Within HSE06, the C_O–V_O pair in cubic indium(III) oxide (charge +1, spin 1/2, about C1 symmetry, nucleus: In with 4 O at 2.06 to 2.30 Å and 1 C at 2.12 Å, 2.12 Å from the atom with the most spin) (remark: this charge is never the stable one; the isotropic part lacks core polarization) is found to have a principal ¹¹⁵In hyperfine value (smallest in size) of -277 MHz, a principal ¹¹⁵In hyperfine value (middle in size) of -288 MHz and a principal ¹¹⁵In hyperfine value (largest in size) of -292 MHz.